Calculated properties

Crystal	Symmetry	System	Functional	Remark	Result
bare (-111) surface of monoclinic ZrO<sub>2</sub>	-	surface Zr atom (bonded to 6 O, and to F of the adsorbate; 0.8 Å below the adsorbate-free surface's top heavy atom; one of 2 alike) beside intact adsorbed ClF3, coverage 0.75 per nm²	r²SCAN+rVV10	at best metastable, as a reacted form is lower	Zr-O bond length (min) 1.99 Å; longest Zr–O bond 2.42 Å; Zr–F bond length to the adsorbate 2.30 Å
β-Si<sub>3</sub>N<sub>4</sub>(0001) with a mixed termination of 6.0 NH and 6.0 F per nm²	-	etch step (*N)2SiF2 + CH3F(g) → (*N)SiF3 + *N(CH3) (CH3F breaking the Si-N back bond; once the site has reacted with 1 HF; the site also has a dative bond to *NH2), 1.50 nm² cell	r²SCAN+rVV10	charges from the smooth valence density	transition-state Bader charge summed over all atoms of the incoming gas -0.25 e; total Bader charge of the gas-derived atoms in the adsorbed product state -0.45 e
amorphous Si<sub>40</sub>O<sub>70</sub> (SiOₓ, x = 1.75)	-	reaction Si-Si + H2 → Si-H + H-Si of one molecule with one Si-Si bond, at one 2.37 Å bond picked for a low transition state and for a low product, with the attacked Si bonded to 3 O and 1 Si, and the leaving Si to 3 O and 1 Si at angles of 107°, 110° and 112° to the bond	r²SCAN+rVV10	barely checked against measurements; the glass is a bond-switching model; other bonds change too; probably about 0.2 eV too low, to judge by coupled cluster on molecules	saddle-point energy (isolated molecule + pristine glass taken as zero) 2.31 eV; E<sub>TS</sub> − E(lowest state of the molecule beside the bond) 2.43 eV
bilayer of HfSSe (Se-Hf-S from the bottom) on HfSSe (S-Hf-Se from the bottom) sliding from AbC AcB to AbC BaC stacking	-	sites lettered from the bottom, anions in capitals	DFT (LDA)	not checked against measurements	a (constrained to the monolayer lattice constant a<sub>ML</sub>) 3.618 Å; change in the electrostatic potential rise from the vacuum below to the vacuum above -233.0 mV; switchable out-of-plane polarization P_2D (half the absolute change in dipole per area) 1.031 pC/m; sliding energy barrier 13.54 meV per unit cell; area-normalised energy barrier to interlayer sliding 1.194 meV/Å²; peak shear stress between the layers 291 MPa
clean In<sub>2</sub>O<sub>3</sub>(111) surface of the bixbyite phase	-	reaction InCl3* + CO(g) → InCl3(CO)* at a top In atom (originally bonded to 5 O), 1.78 nm² cell	RPBE//r²SCAN+rVV10	not checked against measurements; a state may be metastable; the last uptake includes an O atom's return to its site	ligand uptake energy (negative = exothermic) -0.28 eV
O vacancy near the interface of a-Al<sub>2</sub>O<sub>3</sub> on In<sub>2</sub>O<sub>3</sub>(001) in the bixbyite (Ia-3) structure	-	4.0 Å into the amorphous Al2O3 from interface 1, at a site bonded to 3 Al, Fermi level at the VBM of bixbyite In2O3, against O2 molecules	DFT (r2SCAN)	one site in one model; includes a wider rearrangement of the stack; not converged with the cell's size; a lower structure may be missing; not checked against measurements	defect formation energy E<sub>f</sub> for q = +2 0.31 eV
BaF<sub>2</sub> (bulk)	Fm-3m	etch reaction BaF2(s) + 2 C2H6(g) → Ba(C2H5)2(g) + 2 HF(g)	ωB97M-V//r²SCAN+rVV10	only r2SCAN+rVV10 has a lab check's verdict	ΔE<sub>overall</sub> per atom removed 9.99 eV
bare Ta(110) surface	-	ordered monolayer of the phosphonic acid C6H2F5O3P (R-PO(OH)2 → RPO3H* + ½ H2, R = pentafluorophenyl), 3.26 molecules per nm², 2 per cell	BEEF-vdW on rev-vdW-DF2 geometries	this kind of calculation missed its lab check; such changes were mostly too negative	work function shift ΔΦ on coating -1.07 eV
Si(100)(2×1) with two H atoms per dimer (one on each Si)	-	etch step (*Si)2(*SiH)SiF + HF(g) + H2O(g) → (*Si)(*SiH)SiF2 + *SiH + H2O(g) (HF breaking the Si-Si back bond, with H2O as the proton's relay; doped with P; P in place of a subsurface Si, two bonds from the site), 1.18 nm² cell	r²SCAN+rVV10	not checked against measurements; a state is metallic, and so sensitive to the k-mesh	total binding energy of the two coadsorbed reactants relative to the free molecules and surface (negative if bound) -0.94 eV; net energy change from separated reactants to separated products at the best site located -0.88 eV
hydroxylated (101) surface of α-cristobalite SiO<sub>2</sub>, 4.9 OH nm⁻², all single silanols	-	reaction O-Sb(NMe2)2* + H2S → O-Sb(NMe2)(SH)* + HNMe2 (co-reactant's ligand exchange; following O-H* + Sb(NMe2)3 → O-Sb(NMe2)2* + HNMe2; the grafted Sb is bonded to one O of the surface), 1.63 nm² cell	r²SCAN+rVV10	not checked against measurements	energy of adsorption before reaction, with negative values for bound states -0.45 eV; reaction energy from separated reactants to separated products -0.40 eV; reaction energy excluding product desorption (separated reactants to adsorbed products) -0.88 eV; energy needed to release the adsorbed product into the gas phase 0.47 eV
the reaction Al(CH3CH(CH2)CH3)Cl* → AlCl* + CH3CH(CH2)CH3* on Al-terminated Ni2Al3(10-11)	-	-	r²SCAN+rVV10//rev-vdW-DF2	this method puts whole depositions too far uphill	energy change of the surface reaction, each species adsorbed on its own -0.36 eV
amorphous SiO<sub>2</sub> sandwiched between TiN(001) electrodes with 1.7 additional O atoms/nm²	-	O atom (bonded to 1 Si at 1.59 Å and 1 Ti at 1.88 Å with an angle of 148°; 3.2 Å from the defect's centre; 2.1 Å into the amorphous SiO2 from the electrode's outer plane) at O on N's site (in the electrode's outer plane) in a stack	r²SCAN ΔSCF	atoms' shifts narrowly missed their lab check; one small model of the interface; the oxide's binding energies are probably too high	O 1s XPS peak position in binding energy (E<sub>F</sub> = 0, calibrated to one measured peak) 530.95 eV
beta-carborundum	-	point defect Mg<sub>C</sub>, neutral, Mg relaxed off the site, like an interstitial beside a vacancy, 1e20 defects/cm³, 300 K, relaxation-time approximation	r²SCAN + T-matrix and Boltzmann transport	this method missed its lab check; may not be converged in the phonon mesh	frequency up to which the spectral thermal conductivity integrates to 50% of κ<sub>lat</sub> 1.9 THz; phonon mean free path (MFP) at which cumulative κ reaches 50% of the total 4100 nm
the reaction RuF5* + Si* → RuF4* + SiF* on Ru/Si-terminated CsCl-type RuSi(110) precovered with 14.4 Si per nm²	-	0.97 nm² cell	r²SCAN+rVV10//rev-vdW-DF2	the same calculation in rev-vdW-DF2 missed its lab check on clean surfaces' barriers; an adsorbed state may be short-lived; it may split as it lands; the surface itself rearranges; the barrier may be far too high, as the path may not begin at the reactant's lowest pose; the path may rise further; only an estimate, as no saddle converged	activation energy E<sub>a</sub> (reference: reactants adsorbed separately) 1.27 eV
isolated Al_ad on W(110) (biaxial tension, ε = 1.5%)	-	-	r²SCAN+rVV10	-	closest W separation at the energetically most favourable adsorption site 2.55 Å; z<sub>ad</sub> − z<sub>top</sub>(clean) at the lowest-energy site 1.90 Å; atoms-in-molecules (AIM) charge at the lowest-energy site 0.79 e; size of the adatom's Hirshfeld spin moment at its lowest-energy binding site 0.00 μB
cleavage of CH<sub>3</sub>CH<sub>2</sub>I* into CH<sub>2</sub>CH<sub>2</sub>I* and H* on the (0001) face of ruthenium predosed with 3.1 Me-amd per square nanometre	-	1.59 nm² cell, Me-amd: N,N'-dimethylacetamidinate	optB88-vdW//rev-vdW-DF2	the same calculation in rev-vdW-DF2 missed its lab check on clean surfaces' barriers; only an estimate, as no saddle converged; a reactant or product has no intact minimum; further bonds break past the saddle	activation barrier relative to the adsorbed reactant 0.89 eV
a 6-atom Ni cluster on bare TiC(100)	-	lowest form found, unreacted with the surface	RPBE	the same calculation in r2SCAN+rVV10 missed its lab check; the program warned about an electronic state	E<sub>b</sub> = [n E<sub>adatom</sub>/slab − E<sub>cluster</sub>/slab − (n − 1) E<sub>slab</sub>]/n 0.65 eV; energy to remove one atom from the cluster as an isolated adatom 0.51 eV; energy per atom above the bulk-metal reference 0.66 eV; average energy per atom needed to remove all atoms of the cluster from the surface to vacuum as free atoms 3.47 eV; energy to split into supported clusters of 4 and 2 atoms 0.84 eV; energy to split into supported clusters of 3 and 3 atoms 1.42 eV
amorphous InGaZnO<sub>4</sub>	-	Ga atom (with a share of the trapped electrons; neighbours O at 1.84, 1.97 and 2.02 Å; nearest metal Zn at 2.58 Å; 1.48 Å from the defect) at an O vacancy with one H 2.3 Å away (charge -1; as H on metal; the missing O was bonded to 1 In and 2 Ga; the metals nearest to the vacant site are Ga at 1.5 Å, Zn at 1.6 Å, Zn at 2.3 Å, Ga at 2.5 Å and Ga at 3.0 Å)	DFT (r2SCAN)	not checked against measurements; a learned potential made the glass; metals trap two of the electrons, and in HSE06 such forms are almost never as stable as charge +1; without the cell's charged background, about 0.2 eV higher per unit of positive charge; with the core hole its sign may differ	ΔE<sub>B</sub>(Ga 1s, initial state) with respect to the pristine-film Ga average -0.03 eV; defect-induced initial-state shift in the Ga 1s binding energy of the same atom -0.10 eV
WCl<sub>5</sub>/Ni(111), clean surface	-	coverage 1.20 per nm², intact	r²SCAN+rVV10	-	shortest W-Ni bond length between adsorbate and surface 2.32 Å; shortest Cl-Ni bond length between adsorbate and surface 2.27 Å; largest change in W–Cl bond distance upon adsorption 0.309 Å
alpha-aluminum(III) oxide	R-3c	(N<sub>O</sub> + Ga<sub>Al</sub>) complex, charge -1, C1 symmetry, atom: the defect's N, with 3 Al and 1 Ga as neighbours	DFT (r2SCAN)	-	Einstein frequency along the stiffest axis (all other atoms fixed) 877 1/cm; Einstein wavenumber along the intermediate principal axis (all other atoms fixed) 782 1/cm; Einstein-oscillator wavenumber ν̃_E for one atom vibrating along its axis of smallest force constant in an otherwise rigid lattice 565 1/cm
single rhodium adatom at a close-packed step of Au(100)	-	-	r²SCAN+rVV10	the adatom is metastable, as it's lower once it enters or rearranges the surface; functionals disagree on its spin	energy change for attachment to the step from the lower terrace, relative to the terrace site -0.245 eV
cubic Pt (platinum)	Fm-3m	point defect I<sub>i</sub>, under 1 bar each of HI and H2, if no compound forms	DFT (r2SCAN)	not checked against measurements; run without spin, though r2SCAN would give the crystal moments; the small cell strains the interstitial, raising its energy	log₁₀ c<sub>eq</sub> (dissolved I atoms per host atom, T = 100 °C) -107.0; log₁₀ c<sub>eq</sub> (dissolved I atoms per host atom, T = 400 °C) -61.4; log₁₀ c<sub>eq</sub> (dissolved I atoms per host atom, T = 800 °C) -40.2
O vacancy with 2 N in place of 2 O beside it near the interface of orthorhombic HfO2(100) on amorphous SiO2	-	0.3 Å into the orthorhombic HfO2 from interface 1	HISS	one site in one model; the defect moves or rebonds away from this site; includes a wider rearrangement of the stack; the same calculation in HSE06 missed its lab check	E<sub>t</sub> − E<sub>V</sub> (+3/0, o-HfO<sub>2</sub>) 2.38 eV; E<sub>t</sub> − E<sub>V</sub> (0/-2, o-HfO<sub>2</sub>) 6.09 eV
cubic yttrium sesquioxide	Ia-3	point defect Ge<sub>Y</sub>, on the Y site with 6 O neighbours at a mean 2.28 Å, net spin 1 μB at charge -2 and 0 μB at charge -3	DD-r²SCAN	such barriers missed their lab check, and real ones can be far lower	classical electron trapping barrier from configuration-coordinate potential energy curves, defect charge -2 before capture 0.02 eV; Marcus barrier for electron capture in charge state -2 0.02 eV